Relaxed structures from a DFT study of interstitial C near the interface of Al2O3 on 4H-SiC(0001)

They can include metastable forms and reference structures, such as a clean host or a free molecule. Learned potentials proposed many of the starting structures, and made any amorphous part.

A periodic cell (Al50C76H4O81Si75, charge -2), relaxed in r2SCAN:
286
Lattice="11.0974 0 0 -0.4268 11.0892 0 0.2194 0.2714 24.2736" pbc="T T T"
C 8.188 0.769 0.146
C 10.345 3.086 0.222
C 7.32 3.716 0.24
C 4.287 4.421 0.166
C 6.493 6.641 0.201
C 0.466 8.197 0.171
C 5.606 9.593 0.241
C 0.041 0.101 0.309
C 5.186 1.48 0.299
C 2.231 2.297 0.345
C 3.478 7.502 0.295
C 8.688 8.895 0.288
C 2.65 10.331 0.257
C 1.312 5.229 0.397
C 9.47 5.966 0.433
Si 6.498 0.236 0.802
Si 8.624 2.495 0.788
Si 5.603 3.232 0.827
Si 4.755 6.17 0.757
Si 6.903 8.382 0.808
Si 0.931 9.903 0.826
Si 3.484 0.948 0.869
Si 0.471 1.835 0.876
Si 7.736 5.43 0.887
Si 1.736 7.008 0.851
Si 9.01 10.666 0.892
Si 2.65 4.017 0.986
Si 9.936 7.689 0.972
Si 3.93 9.194 0.963
Si 10.717 4.729 1.055
C 6.468 0.282 2.738
C 8.608 2.506 2.734
C 5.601 3.248 2.745
C 4.745 6.205 2.711
C 6.912 8.413 2.738
C 3.47 1.031 2.775
C 0.494 1.796 2.784
C 2.621 4.007 2.841
C 7.734 5.457 2.787
C 1.761 6.963 2.773
C 9.894 7.693 2.84
C 3.911 9.175 2.835
C 0.897 9.915 2.76
C 9.011 10.647 2.79
C 10.722 4.732 2.891
Si 1.762 0.543 3.391
Si 9.872 1.287 3.394
Si 6.894 2.012 3.356
Si 3.908 2.754 3.403
Si 8.999 4.222 3.427
Si 6.019 4.975 3.378
Si 3.053 5.745 3.401
Si 8.169 7.188 3.404
Si 5.192 7.926 3.376
Si 2.185 8.691 3.403
Si 10.302 9.43 3.415
Si 7.308 10.144 3.388
Si 4.337 10.9 3.405
Si 0.914 3.498 3.455
Si 0.069 6.47 3.453
C 1.756 0.549 5.299
C 9.866 1.293 5.303
C 6.881 2.025 5.275
C 3.898 2.767 5.304
C 0.909 3.504 5.337
C 9.003 4.238 5.324
C 6.021 4.987 5.288
C 3.044 5.738 5.306
C 0.054 6.465 5.337
C 8.161 7.2 5.308
C 5.178 7.935 5.292
C 2.176 8.684 5.305
C 10.293 9.43 5.315
C 7.301 10.152 5.296
C 4.32 10.906 5.303
Si 6.452 0.303 5.908
Si 3.464 1.044 5.918
Si 0.476 1.776 5.93
Si 8.575 2.514 5.925
Si 5.608 3.261 5.91
Si 2.621 4.007 5.925
Si 10.717 4.736 5.942
Si 7.726 5.479 5.926
Si 4.753 6.22 5.923
Si 1.759 6.961 5.935
Si 9.865 7.704 5.931
Si 6.877 8.43 5.923
Si 3.888 9.176 5.909
Si 0.903 9.917 5.929
Si 9.006 10.656 5.922
C 6.438 0.306 7.796
C 3.456 1.056 7.807
C 0.47 1.779 7.818
C 8.565 2.519 7.82
C 5.608 3.274 7.806
C 2.614 4.012 7.813
C 10.71 4.737 7.829
C 7.731 5.492 7.82
C 4.75 6.225 7.821
C 1.747 6.955 7.82
C 9.859 7.711 7.818
C 6.867 8.439 7.822
C 3.869 9.181 7.808
C 0.899 9.916 7.822
C 8.998 10.662 7.818
Si 8.13 0.792 8.447
Si 5.167 1.549 8.427
Si 2.179 2.29 8.439
Si 10.274 3.003 8.441
Si 4.323 4.498 8.441
Si 3.452 7.447 8.433
Si 8.573 8.938 8.449
Si 5.573 9.674 8.427
Si 10.713 11.141 8.447
Si 7.309 3.778 8.46
Si 1.325 5.23 8.453
Si 9.438 5.989 8.453
Si 6.456 6.714 8.469
Si 0.47 8.19 8.455
Si 2.597 10.434 8.455
C 5.165 1.573 10.299
C 2.172 2.312 10.328
C 10.252 2.991 10.325
C 4.325 4.496 10.339
C 9.454 6.008 10.33
C 3.431 7.436 10.316
C 8.563 8.946 10.348
C 5.53 9.677 10.317
C 10.707 11.132 10.338
C 8.095 0.782 10.35
C 7.322 3.805 10.377
C 1.317 5.219 10.355
C 6.464 6.714 10.393
C 0.472 8.186 10.353
C 2.588 10.463 10.368
Si 0.469 1.783 10.909
Si 8.54 2.502 10.927
Si 5.625 3.278 10.934
Si 10.691 4.725 10.948
Si 4.735 6.227 10.946
Si 6.827 8.482 10.936
Si 3.819 9.162 10.895
Si 8.982 10.672 10.939
Si 6.359 0.301 10.966
Si 3.467 1.133 11
Si 2.612 4.021 10.953
Si 1.731 6.929 10.969
Si 9.859 7.723 10.981
Si 0.896 9.909 10.975
Si 7.799 5.53 11.059
H 0.498 1.742 12.384
H 4.703 6.233 12.438
O 10.608 4.655 12.531
O 3.686 9.101 12.541
O 6.128 0.24 12.592
O 3.54 1.405 12.6
O 8.424 2.422 12.587
O 5.658 3.229 12.598
O 2.775 4.085 12.62
O 1.804 6.887 12.626
O 9.786 7.876 12.639
O 0.888 9.718 12.621
O 9.029 10.715 12.58
O 8.06 5.635 12.697
C 6.834 8.305 12.85
Al 4.048 2.896 13.54
O 6.013 8.831 13.643
Al 4.702 10.21 13.568
Al 9.377 4.158 13.696
Al 8.315 7.252 13.734
Al 2.073 8.462 13.683
Al 10.194 9.432 13.733
Al 9.562 1.065 13.785
Al 6.899 2.418 13.836
Al 2.55 5.399 13.951
O 10.326 2.645 14.171
O 10.484 11.125 14.422
O 7.958 1.034 14.643
O 7.776 3.795 14.627
O 2.86 9.992 14.611
O 5.222 2.083 14.688
O 3.922 4.386 14.728
O 2.902 7.055 14.714
O 8.806 8.802 14.705
O 0.542 8.822 14.795
O 2.024 1.604 14.934
Al 1.136 10.959 14.864
O 1.252 4.535 14.96
O 9.758 5.384 14.993
Al 0.73 2.773 15.087
O 5.193 10.562 15.305
O 7.573 6.801 15.351
Al 7.811 5.117 15.815
Al 6.744 11.254 15.922
Al 0.132 5.526 15.954
Al 4.73 1.354 16.216
Al 3.85 9.633 16.184
Al 8.116 8.38 16.33
Al 4.425 4.37 16.42
Al 2.902 7.186 16.48
O 1.018 6.898 16.595
O 0.602 10.631 16.623
O 10.984 2.426 16.663
O 6.225 4.367 16.743
Al 0.406 8.622 16.651
O 4.578 8.043 16.816
O 2.341 8.876 16.922
O 6.357 1.384 16.955
O 7.447 10.05 16.967
O 4.044 2.762 17.15
O 3.428 11.145 17.052
O 3.27 5.552 17.235
O 9.724 8.433 17.191
O 8.833 5.082 17.307
Al 0.249 0.93 17.502
O 0.294 4.757 17.599
Al 6.829 2.926 17.708
Al 9.971 3.612 17.731
O 7.223 7.517 17.844
Al 1.916 10.463 17.916
O 8.509 2.585 17.953
Al 1.85 5.246 18.349
O 1.824 1.107 18.36
Al 8.541 6.448 18.41
Al 5.429 7.819 18.408
O 10.093 0.26 18.496
Al 3.237 2.134 18.603
O 0.62 9.004 18.629
Al 7.199 10.328 18.774
Al 9.975 8.91 19.009
O 5.598 9.599 18.981
O 2.312 3.632 19.111
O 10.432 2.878 19.31
Al 9.18 1.506 19.417
O 6.185 3.386 19.357
O 9.796 7.152 19.431
O 5.494 6.263 19.506
O 2.618 10.054 19.455
O 7.397 0.853 19.581
O 4.552 1.154 19.56
O 1.668 6.469 19.635
O 3.787 7.939 19.619
Al 2.004 8.343 19.724
O 8.364 9.384 19.691
O 8.182 5.381 19.789
Al 4.248 10.408 19.834
Al 0.857 3.159 20.044
Al 6.534 4.985 20.014
Al 5.95 1.992 20.461
Al 4.425 6.893 20.848
O 1.294 1.788 20.96
Al 9.394 6.213 20.951
O 9.665 1.011 21.145
O 10.467 9.611 21.111
O 0.648 4.451 21.159
Al 0.33 0.301 21.547
O 4.386 2.662 21.535
Al 1.483 6.08 21.451
Al 8.595 9.196 21.49
O 3.411 5.605 21.597
O 1.765 8.35 21.556
O 4.356 10.267 21.617
O 8.243 7.381 21.676
O 7.23 2.276 21.821
O 6.479 5.064 21.828
O 10.882 6.805 21.798
O 5.681 7.814 21.754
Al 2.83 1.59 21.858
O 7.224 10.277 22.009
O 1.8 11.016 21.979
O 9.238 4.644 22.064
Al 8.354 0.855 22.376
Al 0.064 8.457 22.45
Al 6.845 6.755 22.524
Al 7.676 3.884 22.562
Al 3.909 4.136 22.58
Al 5.65 9.481 22.555
Al 2.807 9.693 22.59
Al 10.884 4.277 22.729
O 2.599 2.826 23.147
O 11.038 0.538 23.205
O 1.268 5.319 23.237
O 3.717 8.225 23.178
O 9.369 9.085 23.161
H 5.398 1.743 23.477
H 9.738 6.292 23.62

A periodic cell (Al50C76H4O81Si75, charge -2), relaxed in r2SCAN:
286
Lattice="11.0974 0 0 -0.4268 11.0892 0 0.2194 0.2714 24.2736" pbc="T T T"
C 8.188 0.765 0.147
C 10.343 3.082 0.221
C 7.318 3.71 0.239
C 4.288 4.417 0.167
C 6.494 6.637 0.199
C 0.465 8.195 0.171
C 5.605 9.588 0.239
C 0.041 0.097 0.309
C 5.185 1.474 0.297
C 2.231 2.295 0.347
C 3.475 7.498 0.29
C 8.689 8.892 0.282
C 2.648 10.327 0.259
C 1.31 5.226 0.399
C 9.471 5.96 0.433
Si 6.498 0.231 0.801
Si 8.623 2.49 0.788
Si 5.603 3.226 0.826
Si 4.755 6.166 0.754
Si 6.904 8.376 0.803
Si 0.931 9.898 0.829
Si 3.483 0.943 0.87
Si 0.471 1.831 0.875
Si 7.736 5.424 0.884
Si 1.736 7.004 0.851
Si 9.01 10.662 0.891
Si 2.65 4.013 0.988
Si 9.938 7.684 0.969
Si 3.929 9.187 0.961
Si 10.718 4.723 1.058
C 6.472 0.27 2.736
C 8.611 2.494 2.734
C 5.605 3.235 2.745
C 4.748 6.193 2.708
C 6.917 8.401 2.733
C 3.474 1.019 2.776
C 0.499 1.785 2.783
C 2.625 3.995 2.843
C 7.738 5.444 2.783
C 1.765 6.95 2.771
C 9.899 7.681 2.836
C 3.914 9.162 2.833
C 0.901 9.904 2.76
C 9.015 10.636 2.788
C 10.727 4.72 2.892
Si 1.766 0.53 3.392
Si 9.878 1.276 3.394
Si 6.898 1.998 3.356
Si 3.913 2.74 3.405
Si 9.003 4.209 3.424
Si 6.023 4.961 3.376
Si 3.057 5.731 3.401
Si 8.176 7.173 3.398
Si 5.197 7.911 3.371
Si 2.188 8.677 3.401
Si 10.307 9.416 3.412
Si 7.313 10.132 3.383
Si 4.342 10.887 3.404
Si 0.918 3.485 3.457
Si 0.074 6.457 3.451
C 1.764 0.528 5.301
C 9.877 1.276 5.303
C 6.89 2.004 5.277
C 3.906 2.746 5.308
C 0.917 3.485 5.34
C 9.013 4.22 5.318
C 6.027 4.966 5.286
C 3.049 5.715 5.306
C 0.063 6.447 5.335
C 8.172 7.176 5.297
C 5.186 7.912 5.283
C 2.181 8.661 5.301
C 10.302 9.41 5.31
C 7.311 10.132 5.29
C 4.329 10.885 5.303
Si 6.463 0.279 5.909
Si 3.471 1.021 5.919
Si 0.488 1.756 5.935
Si 8.587 2.5 5.922
Si 5.618 3.241 5.911
Si 2.628 3.983 5.93
Si 10.725 4.718 5.941
Si 7.735 5.457 5.922
Si 4.757 6.198 5.921
Si 1.767 6.939 5.937
Si 9.873 7.684 5.928
Si 6.891 8.405 5.906
Si 3.893 9.149 5.898
Si 0.911 9.893 5.929
Si 9.018 10.637 5.914
C 6.454 0.269 7.808
C 3.467 1.021 7.811
C 0.488 1.755 7.828
C 8.583 2.506 7.815
C 5.621 3.247 7.809
C 2.624 3.978 7.823
C 10.722 4.718 7.829
C 7.741 5.461 7.813
C 4.753 6.196 7.815
C 1.758 6.925 7.826
C 9.868 7.687 7.812
C 6.889 8.401 7.789
C 3.874 9.143 7.791
C 0.911 9.884 7.824
C 9.018 10.639 7.804
Si 8.168 0.781 8.426
Si 5.175 1.523 8.415
Si 10.293 2.987 8.444
Si 4.333 4.47 8.445
Si 3.462 7.418 8.443
Si 8.582 8.918 8.442
Si 5.585 9.598 8.395
Si 10.728 11.113 8.447
Si 2.199 2.254 8.456
Si 7.322 3.755 8.47
Si 1.336 5.2 8.457
Si 9.443 5.969 8.454
Si 6.464 6.683 8.452
Si 0.476 8.155 8.457
Si 2.614 10.389 8.451
C 8.148 0.786 10.323
C 5.177 1.529 10.301
C 10.284 2.98 10.323
C 4.333 4.459 10.34
C 9.455 5.993 10.329
C 6.463 6.683 10.34
C 3.438 7.398 10.34
C 8.567 8.937 10.328
C 5.547 9.546 10.262
C 10.728 11.102 10.338
C 2.209 2.258 10.373
C 7.331 3.785 10.398
C 1.333 5.179 10.361
C 0.477 8.142 10.357
C 2.608 10.4 10.368
Si 6.425 0.18 10.722
Si 0.48 1.752 10.919
Si 4.76 6.194 10.944
Si 8.998 10.658 10.947
Si 3.494 1.041 10.986
Si 8.578 2.517 10.96
Si 5.636 3.257 10.96
Si 2.63 3.985 10.966
Si 10.697 4.722 10.953
Si 1.74 6.887 10.974
Si 9.846 7.718 10.986
Si 6.863 8.402 10.977
Si 3.842 9.107 10.951
Si 0.899 9.86 10.969
Si 7.782 5.545 11.056
H 0.505 1.72 12.394
H 4.725 6.186 12.434
O 10.618 4.724 12.539
C 5.632 11.222 12.516
O 8.613 2.605 12.621
O 5.596 3.285 12.628
O 2.773 4.024 12.648
O 1.806 6.829 12.64
O 9.715 7.937 12.636
O 6.871 8.366 12.588
O 3.625 9.121 12.609
O 0.865 9.656 12.61
O 9.052 10.797 12.583
O 3.643 1.137 12.668
O 7.962 5.795 12.671
O 6.754 1.05 12.982
Al 4.057 10.651 13.544
Al 4.04 2.987 13.613
Al 8.07 7.503 13.587
Al 9.436 4.131 13.697
Al 1.951 8.449 13.693
Al 10.16 9.457 13.743
Al 9.618 1.126 13.828
Al 6.925 2.519 13.946
Al 2.545 5.47 13.947
O 10.431 2.684 14.207
O 10.544 11.154 14.4
O 7.792 3.892 14.623
O 2.671 10.136 14.632
O 3.921 4.482 14.75
O 2.858 7.131 14.736
O 8.664 8.969 14.653
O 5.155 2.149 14.757
O 0.432 8.71 14.801
O 8.14 1.167 14.864
O 2.097 1.746 14.938
Al 1.127 11.135 14.929
O 1.278 4.627 14.994
O 9.776 5.332 15.057
Al 0.779 2.883 15.15
O 5.135 10.542 15.186
O 7.57 6.903 15.268
Al 7.934 5.241 15.754
Al 7.129 0.178 15.87
Al 0.138 5.583 15.993
Al 3.866 9.668 16.17
Al 4.695 1.449 16.3
Al 8.095 8.451 16.298
Al 4.434 4.441 16.45
Al 2.893 7.233 16.503
Al 0.387 8.648 16.646
O 0.597 10.702 16.626
O 11.021 2.471 16.697
O 6.218 4.405 16.741
O 1.029 6.93 16.685
O 4.567 8.08 16.822
O 2.334 8.936 16.883
O 6.339 1.411 16.951
O 7.371 10.075 16.962
O 3.431 11.177 17.043
O 4.017 2.84 17.208
O 9.701 8.496 17.166
O 8.818 5.147 17.325
O 3.269 5.607 17.264
Al 0.249 0.98 17.552
O 0.282 4.791 17.624
Al 6.836 2.975 17.683
Al 9.96 3.655 17.74
O 7.202 7.549 17.82
Al 1.918 10.494 17.913
O 8.509 2.622 17.958
O 1.838 1.14 18.38
Al 1.834 5.304 18.363
Al 8.515 6.504 18.422
Al 5.419 7.844 18.412
O 10.094 0.272 18.517
O 0.611 9.047 18.609
Al 3.223 2.196 18.661
Al 7.164 10.356 18.764
Al 9.958 8.978 18.998
O 5.574 9.619 18.999
O 2.292 3.686 19.14
O 10.427 2.889 19.309
Al 9.165 1.528 19.421
O 6.191 3.41 19.351
O 9.777 7.213 19.428
O 5.491 6.291 19.509
O 2.612 10.075 19.451
O 7.384 0.879 19.578
O 4.546 1.18 19.566
O 3.763 7.947 19.617
O 1.639 6.507 19.66
Al 1.983 8.372 19.735
O 8.336 9.42 19.682
O 8.178 5.422 19.795
Al 4.234 10.436 19.848
Al 6.531 5.008 20.01
Al 0.839 3.193 20.057
Al 5.959 2.014 20.448
Al 4.411 6.912 20.85
Al 9.389 6.25 20.948
O 1.288 1.817 20.964
O 10.453 9.64 21.096
O 9.657 1.038 21.15
O 0.616 4.481 21.165
Al 0.324 0.325 21.545
O 4.375 2.688 21.526
Al 1.468 6.097 21.465
Al 8.584 9.219 21.48
O 3.398 5.622 21.602
O 1.748 8.393 21.563
O 4.346 10.283 21.625
O 8.231 7.408 21.674
O 7.223 2.292 21.821
O 6.468 5.079 21.826
O 10.873 6.833 21.802
O 5.671 7.83 21.755
Al 2.826 1.612 21.86
O 7.216 10.297 22.008
O 1.8 11.041 21.977
O 9.223 4.669 22.067
Al 8.346 0.871 22.38
Al 6.838 6.769 22.52
Al 0.051 8.485 22.451
Al 7.666 3.9 22.561
Al 3.905 4.152 22.58
Al 5.646 9.494 22.553
Al 2.797 9.707 22.596
Al 10.863 4.293 22.737
O 11.039 0.534 23.205
O 2.599 2.837 23.152
O 1.257 5.326 23.24
O 3.702 8.226 23.174
O 9.37 9.099 23.153
H 5.396 1.737 23.475
H 9.74 6.29 23.62

A periodic cell (Al50C76H4O81Si75, charge -1, net moment 1 μB), relaxed in r2SCAN:
286
Lattice="11.0974 0 0 -0.4268 11.0892 0 0.2194 0.2714 24.2736" pbc="T T T"
C 8.163 0.785 0.12
C 10.315 3.066 0.213
C 7.302 3.737 0.203
C 4.268 4.428 0.168
C 6.469 6.646 0.22
C 0.421 8.194 0.205
C 5.569 9.617 0.178
C 0.041 0.079 0.294
C 5.161 1.507 0.309
C 3.417 7.506 0.273
C 8.661 8.901 0.266
C 2.572 10.466 0.274
C 2.199 2.324 0.371
C 1.28 5.222 0.366
C 9.446 5.97 0.42
Si 6.47 0.255 0.799
Si 8.594 2.511 0.783
Si 5.596 3.262 0.834
Si 4.725 6.181 0.761
Si 6.875 8.391 0.789
Si 0.445 1.83 0.881
Si 7.717 5.441 0.895
Si 1.69 7.005 0.857
Si 3.908 9.2 0.897
Si 0.858 9.886 0.877
Si 8.984 10.673 0.855
Si 3.477 1.062 0.974
Si 2.625 4.045 0.995
Si 10.692 4.73 1.039
Si 9.9 7.689 0.988
C 6.458 0.295 2.719
C 8.59 2.52 2.716
C 5.592 3.269 2.74
C 4.725 6.225 2.7
C 6.894 8.436 2.71
C 3.462 1.057 2.817
C 0.481 1.802 2.774
C 2.608 4.024 2.84
C 7.722 5.47 2.781
C 1.74 6.965 2.766
C 9.87 7.704 2.84
C 3.878 9.204 2.771
C 0.902 9.923 2.769
C 9.011 10.665 2.752
C 10.708 4.739 2.871
Si 1.746 0.557 3.413
Si 9.858 1.302 3.389
Si 6.882 2.029 3.357
Si 3.903 2.789 3.427
Si 8.987 4.235 3.425
Si 6.008 4.997 3.382
Si 3.037 5.761 3.41
Si 8.149 7.204 3.404
Si 5.174 7.949 3.356
Si 2.175 8.691 3.405
Si 10.289 9.44 3.416
Si 7.305 10.161 3.375
Si 4.333 10.911 3.408
Si 0.9 3.512 3.454
Si 0.051 6.477 3.455
C 1.752 0.563 5.299
C 9.862 1.307 5.285
C 6.876 2.041 5.262
C 3.895 2.786 5.307
C 0.905 3.517 5.327
C 9 4.254 5.309
C 6.014 5.007 5.279
C 3.04 5.754 5.301
C 0.051 6.479 5.329
C 8.151 7.219 5.295
C 5.169 7.96 5.266
C 2.179 8.697 5.296
C 10.293 9.446 5.302
C 7.303 10.169 5.274
C 4.319 10.916 5.292
Si 6.454 0.318 5.906
Si 3.463 1.058 5.923
Si 0.472 1.791 5.932
Si 8.575 2.531 5.919
Si 5.607 3.281 5.912
Si 2.616 4.025 5.931
Si 10.714 4.75 5.941
Si 7.723 5.497 5.922
Si 4.748 6.243 5.924
Si 1.758 6.976 5.941
Si 9.86 7.719 5.93
Si 6.872 8.45 5.92
Si 3.887 9.192 5.92
Si 0.904 9.929 5.934
Si 9.006 10.672 5.919
C 6.446 0.323 7.784
C 3.461 1.07 7.801
C 0.476 1.793 7.808
C 8.574 2.537 7.801
C 5.612 3.294 7.793
C 2.618 4.03 7.806
C 10.719 4.753 7.818
C 7.738 5.508 7.8
C 4.753 6.25 7.812
C 1.758 6.975 7.819
C 9.863 7.726 7.805
C 6.868 8.457 7.808
C 3.878 9.202 7.811
C 0.908 9.929 7.816
C 9.006 10.676 7.802
Si 8.143 0.811 8.431
Si 5.173 1.568 8.419
Si 2.186 2.308 8.436
Si 10.284 3.02 8.434
Si 7.317 3.796 8.444
Si 4.329 4.522 8.437
Si 9.444 6.003 8.445
Si 8.573 8.951 8.45
Si 5.586 9.693 8.441
Si 10.721 11.153 8.444
Si 1.332 5.25 8.454
Si 6.466 6.73 8.47
Si 3.464 7.474 8.452
Si 0.475 8.204 8.455
Si 2.604 10.449 8.47
C 8.124 0.806 10.321
C 5.176 1.596 10.283
C 2.184 2.332 10.316
C 10.271 3.009 10.312
C 7.336 3.817 10.345
C 4.336 4.523 10.324
C 1.334 5.244 10.348
C 9.468 6.015 10.314
C 3.456 7.475 10.342
C 0.484 8.197 10.343
C 8.566 8.955 10.331
C 5.553 9.71 10.325
C 10.722 11.142 10.329
C 6.484 6.724 10.369
C 2.595 10.482 10.386
Si 6.399 0.344 10.931
Si 0.484 1.795 10.899
Si 8.558 2.524 10.901
Si 5.637 3.305 10.907
Si 2.627 4.044 10.943
Si 10.711 4.743 10.945
Si 3.852 9.207 10.94
Si 8.993 10.674 10.921
Si 3.478 1.159 11.004
Si 7.811 5.536 11.041
Si 4.766 6.253 10.958
Si 1.752 6.953 10.972
Si 9.861 7.736 10.958
Si 6.825 8.481 11.012
Si 0.902 9.912 10.983
H 0.528 1.75 12.371
H 4.724 6.223 12.445
O 10.646 4.649 12.529
O 6.234 0.378 12.572
O 3.55 1.468 12.596
O 8.44 2.468 12.562
O 5.682 3.27 12.568
O 2.787 4.114 12.609
O 1.827 6.903 12.631
O 9.799 7.853 12.612
O 3.772 9.226 12.591
O 0.868 9.679 12.629
O 9.062 10.731 12.556
O 8.103 5.579 12.678
C 6.806 8.275 12.82
Al 4.095 2.952 13.508
Al 4.984 10.197 13.497
Al 9.373 4.099 13.635
Al 8.261 7.278 13.638
Al 1.982 8.449 13.743
Al 10.206 9.388 13.706
Al 9.588 1.016 13.779
Al 6.912 2.4 13.783
O 6.184 8.979 13.804
Al 2.547 5.407 13.94
O 10.348 2.596 14.126
O 10.506 11.08 14.423
O 7.975 1.006 14.623
O 7.79 3.745 14.632
O 5.256 2.13 14.668
O 3.945 4.423 14.709
O 8.813 8.817 14.665
O 2.64 9.953 14.704
O 2.844 7.043 14.757
O 0.433 8.644 14.8
Al 1.127 11.008 14.901
O 2.022 1.618 15.009
O 1.278 4.508 14.981
O 9.79 5.222 15.038
Al 0.711 2.763 15.082
O 7.676 6.757 15.31
O 5.065 10.659 15.294
Al 7.973 5.086 15.773
Al 6.723 11.22 15.859
Al 0.15 5.454 15.992
Al 4.751 1.299 16.137
Al 3.736 9.626 16.136
Al 8.137 8.351 16.224
Al 4.463 4.35 16.385
Al 2.844 7.134 16.512
O 10.898 2.356 16.641
Al 0.349 8.564 16.622
O 0.543 10.599 16.642
O 0.975 6.843 16.68
O 6.253 4.379 16.778
O 4.524 8.018 16.812
O 6.384 1.365 16.945
O 7.388 10.002 16.92
O 2.29 8.826 16.985
O 4.066 2.729 17.077
O 3.386 11.144 17.084
O 9.681 8.39 17.208
O 8.937 5.059 17.34
O 3.284 5.506 17.269
Al 0.185 0.893 17.529
O 0.371 4.644 17.641
Al 6.818 2.93 17.707
O 7.277 7.44 17.737
Al 10.03 3.551 17.775
Al 1.853 10.416 17.921
O 8.503 2.622 18.104
Al 5.613 7.774 18.194
O 1.767 1.092 18.392
Al 1.902 5.134 18.4
Al 8.664 6.495 18.352
Al 3.271 2.048 18.488
O 9.613 11.213 18.55
O 0.551 9.067 18.678
Al 7.118 10.298 18.704
O 5.526 9.479 18.883
Al 9.881 9.05 19.013
O 2.404 3.513 19.172
O 10.596 2.624 19.271
Al 9.128 1.463 19.412
O 6.148 3.451 19.371
O 2.653 10.028 19.425
O 4.583 1.182 19.479
O 5.35 6.449 19.507
O 9.827 7.226 19.458
O 7.354 0.795 19.581
O 8.169 9.276 19.642
O 1.699 6.408 19.677
Al 4.29 10.472 19.666
O 8.128 5.512 19.758
Al 1.775 8.391 19.837
Al 6.471 5.11 19.927
Al 1.029 2.798 20.068
Al 5.899 2.036 20.454
O 3.388 8.121 20.586
Al 9.423 6.26 20.93
O 1.508 1.344 21.042
Al 4.427 6.878 21.043
O 10.198 9.687 20.971
O 9.603 1.144 21.212
O 0.71 4.141 21.176
Al 1.506 5.786 21.414
Al 8.508 9.168 21.43
O 4.516 10.321 21.433
Al 11.143 0.256 21.493
O 1.364 9.033 21.534
O 4.422 2.546 21.614
O 3.426 5.463 21.599
O 11.017 6.809 21.746
O 8.287 7.375 21.736
O 7.193 2.327 21.797
O 6.446 5.136 21.776
O 5.728 7.866 21.845
O 9.256 4.659 22.006
Al 3.022 9.329 22.018
O 7.263 10.342 21.987
Al 2.977 1.435 22.11
Al 8.245 0.93 22.381
Al 7.655 3.944 22.509
Al -0.014 8.494 22.529
Al 5.741 9.582 22.487
Al 3.934 4.055 22.61
Al 6.875 6.769 22.567
Al 10.858 4.169 22.713
O 2.745 10.954 23.022
O 0.38 0.361 23.145
O 3.533 8.056 23.12
O 9.361 9.139 23.129
O 2.597 2.809 23.171
O 1.236 5.234 23.212
H 5.356 1.77 23.489
H 9.721 6.286 23.606
